First-principles data

Task: estimate the r2SCAN+rVV10 result for CaBe2P2 (P-3m1).
Answer: lowest optical vibration at Γ 154 cm⁻¹ and highest vibration at Γ, with the longitudinal shift 570 cm⁻¹

Q: What does r2SCAN+rVV10 give for lithium trifluoroberyllate (Ama2, No. 40)?
A: The lowest optical vibration at Γ is 24 cm⁻¹ and the highest vibration at Γ, with the longitudinal shift is 977 cm⁻¹.